Calculated properties

When an individual Ru ad-atom on Ru(0001) whose topmost layer has one in four atoms replaced by Pt is calculated with r2SCAN+rVV10 (remark: this method missed its lab check on metal adatoms; the added element's arrangement is assumed), the atomic adsorption energy with respect to the isolated atom (negative means binding) is -5.215 eV.
We ran ωB97M-V//ωB97X-D3(BJ) on gaseous MoOCl(NMe2)⁺ (cation of: chloro(dimethylamido)oxomolybdenum) and found that its ground state multiplicity M is 2.
When off-center C on Si's site in RhSi (P213) is calculated with DFT (PBEsol) (remark: not checked against measurements), the formation energy above that of the most favorable C site, at the Rh-rich extreme where the formation energy of a native defect falls to zero is 0.00 eV, the formation energy above that of the most favorable C site, at the Si-rich extreme where the formation energy of a native defect falls to zero is 1.73 eV and the E<sub>f</sub> − E<sub>f</sub>,min for C sites at mid-range chemical potentials is 0.31 eV.
When the molecular N<sub>2</sub> interstitial defect in low-density a-InGaZnO<sub>4</sub> (4.75 g/cc) (E<sub>F</sub> = E<sub>C</sub>, N<sub>2</sub> gas reference, site bordering a void, molecular N<sub>2</sub> for q = 0, one N without metal bonds, the other with N–Zn bond length 2.39 Å) is calculated with HSE06 (relaxed in HSE06) (remark: a learned potential made the glass; not checked against measurements; without dispersion; one site in one model), the energy of formation for charge state 0 is -0.13 eV.
We ran HSE06 on r2SCAN+rVV10 geometries on the antipolar Pbca polymorph of Hf<sub>0.5</sub>Zr<sub>0.5</sub>O<sub>2</sub> co-substituted with aluminum (12.5% of metal sites) and silicon (6.25% of metal sites) and compensated by oxygen vacancies (3.12% of oxygen sites) (cell and ions relaxed to zero stress, single Hf<sub>13</sub>Zr<sub>13</sub>Al<sub>4</sub>Si<sub>2</sub>O<sub>62</sub> SQS cell) (remark: not checked against measurements) and found that its calculated band gap (counting any defect levels) is 5.37 eV.
When polar orthorhombic (Pca21) Hf<sub>0.5</sub>Zr<sub>0.5</sub>O<sub>2</sub> with Y on 6.25% of the cation sites and compensating vacancies on 1.56% of the O sites ((111) film with ε<sub>xx</sub> = ε<sub>yy</sub> = -1% in the film plane, one quasirandom Hf<sub>15</sub>Zr<sub>15</sub>Y<sub>2</sub>O<sub>63</sub> supercell, monodomain, index 1 for the long axis, index 3 for the polarization direction relative to fluorite) is calculated with r2SCAN+rVV10 (remark: not checked against measurements), the d<sub>33</sub>,f along the film normal is -2.63 pm/V.
We ran r2SCAN meta-GGA on monoclinic (P21/c) Hf<sub>0.5</sub>Zr<sub>0.5</sub>O<sub>2</sub> with Al on 6.25% and Ga on 6.25% of cation sites and compensating vacancies on 3.12% of O sites (cell and ions relaxed to zero stress, single Hf<sub>14</sub>Zr<sub>14</sub>Al<sub>2</sub>Ga<sub>2</sub>O<sub>62</sub> SQS cell) (remark: not checked against measurements) and found that its orientationally averaged ε<sub>∞</sub> is 4.53.
When BCl3 adsorbed on H/Si(110) (1 H on each first-layer Si) (1.25 nm² supercell, gas pressure 10 Pa) is calculated with transition-state theory on optB88-vdW//r2SCAN+rVV10 (remark: not checked against measurements), the log10 of the equilibrium fractional coverage by the intact molecule at 250 °C, ignoring reactions is -8.3.
We ran r2SCAN meta-GGA on Cl substituting for Si at the (111) twin boundary in MnP-type NiSi (most stable site, one solute atom per 1.14 nm²) and found that its r<sub>min</sub>(Cl–Ni) measured from the solute is 2.25 Å, its r<sub>min</sub>(Cl–Si) measured from the solute is 2.92 Å and its Voronoi volume V<sub>V</sub> of solute Cl is 14.3 Å3.
We ran PBEsol + dilute-defect thermodynamics on interstitial Ni in NiAl (Pm-3m) (remark: not checked against measurements; a host atom left its site as it relaxed; may not be converged with the cell's size) and found that its E<sub>f</sub>,eff (low T, stoichiometric composition) is 4.10 eV.
When O interstitial near the amorphous HfO<sub>2</sub>/amorphous In<sub>3</sub>GaZn<sub>2</sub>O<sub>8</sub> interface (0.4 Å into the amorphous In3GaZn2O8 from interface 1, bonded to 1 Hf + 1 O + 2 Zn at charge 0, bonded to 2 In + 2 Zn at charge -2) is calculated with r2SCAN meta-GGA (remark: one site in one model; a metastable level in HSE06; the glass itself may hold the carrier; not converged with the cell's size; the same calculation in HSE06 missed its lab check), the ε(0/-1) − E<sub>VBM</sub>, a-In<sub>3</sub>GaZn<sub>2</sub>O<sub>8</sub> is 0.82 eV and the ε(-1/-2) − E<sub>VBM</sub>, a-In<sub>3</sub>GaZn<sub>2</sub>O<sub>8</sub> is 0.29 eV.
We ran harmonic transition-state theory on RPBE//rev-vdW-DF2 on the reaction CHNH2* → CNH2* + H* on Al-terminated γ-TiAl(110) and found that its base-10 logarithm of the forward reaction rate constant in s⁻¹ at 200 °C is 10.8, its base-10 logarithm of the forward reaction rate constant in s⁻¹ at 300 °C is 11.3, its base-10 logarithm of the forward reaction rate constant in s⁻¹ at 400 °C is 11.6 and its base-10 logarithm of the per-site reverse rate constant in s⁻¹ at 300 °C and unit coverages is 5.4.
We ran LAK + Boltzmann transport with a constant mean free path on intermetallic SrAu<sub>3</sub>In<sub>3</sub> (Pmmn) (r2SCAN-optimized geometry with lattice parameters a < b < c) (remark: the same calculation in r2SCAN missed its lab check) and found that its apparent charge-carrier density from the modulus of the mean Hall constant at 295 K is 3.23 ×10²² cm⁻³ and its μ<sub>H</sub>(295 K) per nm of mean free path is 1.05 cm²/Vs.
We ran transition-state theory on optB88-vdW//r2SCAN+rVV10 on the reaction O-H* + MoO2Br2 → O-MoO2Br* + HBr on amorphous SiO<sub>2</sub> with 4.1×10¹⁴ OH/cm² (1.45 nm² supercell, gas pressure 10 Pa) (remark: r2SCAN+rVV10 missed its lab check on sticking probabilities; one patch of a glass that a learned potential made; the slab has a lower form) and found that its log10 of the site-normalised net rate (s⁻¹) at 150 °C, parallel reactions not considered is -0.9, its log10 of the site-normalised net rate (s⁻¹) at 250 °C, parallel reactions not considered is -1.0, its log10 of the site-normalised net rate (s⁻¹) at 350 °C, parallel reactions not considered is -1.1 and its log10 of the site-normalised net rate (s⁻¹) at 450 °C, parallel reactions not considered is -1.1.
We ran ωB97M-V/SMD//B3LYP-D4 with 12 explicit outer waters on the aqueous equilibrium [Y(H2O)8]³⁺ ⇌ [Y(OH)(H2O)7]²⁺ + H⁺ (remark: this method missed its lab check; the method's mean absolute error on like measurements is 1.6 log units) and found that its pK_a at 25 °C is 6.4 and its standard Gibbs free energy of reaction at 25 °C is 36.4 kJ/mol.
When a 5-atom Mo cluster on TiN(111), with a full layer of O in the places of the next N, and H on one O in three is calculated with r2SCAN+rVV10 (remark: an idealized termination; this method missed its lab check; reactions weren't searched for, so a lower one may exist), the energy of the surface-bond-breaking configuration relative to the lowest-energy intact configuration is -1.88 eV.
We ran ωB97M-V//r2SCAN+rVV10 on H<sub>2</sub>O<sub>2</sub> on rutile TiO<sub>2</sub>(110) with a chlorinated surface of 2.6 terminal and 2.6 bridging Cl per nm² (coverage 0.87 per nm², reacted: split into OH (on Ti) and OH (on Cl), 1 O-O bond opened) (remark: not checked against measurements; depends on the slab's thickness; other products may be lower) and found that its reactive chemisorption energy, gas-phase reference (negative = exothermic) is -2.13 eV.
We ran ωB97X-D3(BJ) on gaseous BMe2(NEtMe)⁺ (doublet, cation of: (ethylmethylamino)dimethylborane) and found that its center–ligand internuclear distance R(B–C) is 1.555 Å, its interatomic distance d(B-N) is 1.509 Å, its θ(C–B–C) is 127 degrees, its minimum C-B-N angle is 116 degrees and its largest angle subtended at B by C and N is 117 degrees.
When Rh/Rh(111), single adatom at a B-type step with alternating Rh and Zn edge atoms is calculated with DFT (PBEsol) (remark: the adatom is metastable, as it's lower once it enters or rearranges the surface; the added element's arrangement is assumed), the minimum Rh distance at the step's foot is 2.52 Å, the Bader charge at the step's foot is -0.07 e and the absolute Hirshfeld spin moment at the foot of the step is 0.00 μ_B.
We ran harmonic transition-state theory on RPBE//rev-vdW-DF2 on bond scission in AlH(CH<sub>3</sub>)<sub>2</sub>* to give AlH(CH<sub>3</sub>)* and CH<sub>3</sub>* on Al-terminated θ-CuAl<sub>2</sub>(001) with a pre-existing acac adlayer of 2.2 ligands per nm² (1.83 nm² cell, acac: acetylacetonate) (remark: the surface itself rearranges; the layer rearranges into a higher form than its reference, and a lower one may exist; the layer has a lower arrangement that the search missed; counts from the reactant's rearranged layer) and found that its base-10 logarithm of the per-site reverse rate constant in s⁻¹ at 300 °C and unit coverages is 13.1.
When one NH3 molecule in amorphous SiN:H containing 20 at.% hydrogen (modeled as Si<sub>44</sub>N<sub>62</sub>H<sub>26</sub>) (diffusion bottleneck in a single cell, Si7N7 ring, centred 1.45 Å from the closest atom of the pristine glass, closest contact H···H at 1.67 Å) is calculated with PBE0-D3(BJ) on r2SCAN+rVV10 geometries (remark: not checked against measurements; the glass is a bond-switching model; bonds of the glass change; for the intact gas, which may also react with the glass; a lower path may be missing; counted from a lower form of the glass), the E<sub>TS</sub> − E<sub>min</sub> for diffusion (TS: highest point of the easiest path through the glass, min: lowest-energy site) is 3.02 eV.
When B20 CoSi (P2<sub>1</sub>3) is calculated with RPBE (remark: not checked against measurements), the combined area of the spin-up and spin-down Fermi surfaces is 3.05 Å⁻², the v<sub>F</sub> (Fermi-surface average) is 1.68 ×10⁵ m/s and the density of states at the Fermi level is 0.172 states/(eV atom).
When F adatom on the Ir(111) surface with an initial C areal density of 3.9 nm⁻² (surface cell area 1.03 nm²) is calculated with RPBE//rev-vdW-DF2 (remark: the same calculation in rev-vdW-DF2 missed its lab check on clean surfaces; the search may have missed a lower arrangement of the layer), the adsorption energy (negative values indicate binding) is -3.09 eV and the adsorption energy relative to that on the clean surface (positive = destabilized) is 0.09 eV.
We ran binary-encounter-Bethe (BEB) theory on Hartree-Fock orbitals with an ωB97M-V threshold on gaseous WCl5(SH) (name: pentachloro(sulfanyl)tungsten) (remark: not checked against measurements; Hartree-Fock's electronic state may differ from DFT's) and found that its maximum of the total ionization cross section σ<sub>ion</sub>(E) for electron collisions is 22.2 Å² and its electron energy at the peak of the ionisation cross section is 72 eV.
When the gas-phase DEA channel In(NCO)<sub>3</sub> + e⁻ → In(NCO)<sub>2</sub> + NCO⁻ is calculated with B2GP-PLYP-D3(BJ)//ωB97X-D3(BJ) (remark: not checked against measurements), the thermochemical threshold E<sub>th</sub>(0 K) is 0.02 eV.
When the aqueous-phase conversion of [Cu(NH<sub>3</sub>)(H<sub>2</sub>O)<sub>2</sub>]⁺ to [Cu(NH<sub>3</sub>)(OH)] with release of H<sub>2</sub>O and H⁺ is calculated with ωB97M-V/SMD//B3LYP-D4 with no outer waters and a literature proton hydration energy (remark: this method missed its lab check; the method's mean absolute error on like measurements is 4.1 log units), the pK_a at 25 °C is 6.1 and the standard Gibbs free energy of reaction at 25 °C is 34.8 kJ/mol.
We ran PBE0-D3(BJ) on r2SCAN+rVV10 geometries on the reaction Hf-N + NH3 → Hf-NH2 + H-N of one molecule with one Hf-N bond in amorphous Hf2Si2O5N2 (at one 2.06 Å bond picked for a low transition state, with the attacked Hf bonded to 3 O and 2 N, and the leaving N to 4 Hf at angles of 94°, 103° and 136° to the bond) (remark: barely checked against measurements; a learned potential made the glass; other bonds change too; probably about 0.2 eV too low, to judge by coupled cluster on molecules; the search is unsure in glasses with a metal; the attacked bond doesn't fully break) and found that its transition-state energy relative to the gas-phase molecule and pristine glass is 0.06 eV and its barrier to reaction from the molecule's energetically most favourable state beside the bond is 1.52 eV.
When the reaction MoHCp(CO)2* → MoCp(CO)2* + H* on Mo(110) is calculated with RPBE//rev-vdW-DF2 (remark: this method puts whole depositions too far uphill), the reaction energy with each species adsorbed separately is -0.36 eV.
When the gas-phase dissociative ionization e⁻ + TaCl4(OtBu) → TaCl3(OtBu) + Cl⁺ + 2 e⁻ is calculated with ωB97M-V//ωB97X-D3(BJ) (remark: not checked against measurements), the thermochemical threshold E<sub>th</sub>(0 K) is 16.85 eV.
We ran ωB97M-V//ωB97X-D3(BJ) on the gas-phase dissociation MoCp(CO)3⁻ → Mo(CO)3⁻ + Cp (remark: not checked against measurements; may be wrong, to judge by measurements) and found that its fragmentation energy at 0 K is 5.29 eV.
We ran r2SCAN+rVV10//rev-vdW-DF2 on the (111) facet of rhodium silicide Rh<sub>2</sub>Si (Pnma) (outer planes as cut: Rh/Rh/Si/Si at depths of 0.0/0.2/0.3/0.5 Å, axes: 5.5 × 3.9 × 7.4 Å) (remark: not checked against measurements) and found that its WF is 4.84 eV.
When Mg on Si's site in 4H-SiC (P63mc) (4H polytype, charge +1, spin 3/2, on the quasi-cubic site of Si, about C3v symmetry) is calculated with DD-PBE0 on HSE06 geometries, the net unpaired spin on all carbon atoms combined is 2.74 electrons, the net unpaired spin on all magnesium atoms combined is 0.14 electrons and the net unpaired spin on all silicon atoms combined is 0.12 electrons.